First-principles data

Formula; Method; Shortest bond from adsorbate N to surface Rh [Å]; Shortest bond from adsorbate Si to surface Rh [Å]; N-Si bond length within the adsorbate [Å]
SiN adsorbed on the Rh(211) surface; rev-vdW-DF2; 1.96; 2.32; 1.76